PBE+D3(BJ) run on HfTaSe4 (P2/m), sheet, 2 layers finished: cleavage energy = 0.55 J/m^2
DFT (LDA) run on CdI2-type HfSe2, sheet, 2 ML finished: cleavage energy = 0.23 J/m^2
PBE+D3(BJ) run on monoclinic PtSnS2Se2 (Pm), sheet, 1L finished: cleavage energy = 0.47 J/m^2
PBEsol+D3(BJ) run on rhombohedral BiSbSeTe2 (R3m), sheet, 3 ML finished: cleavage energy = 0.82 J/m^2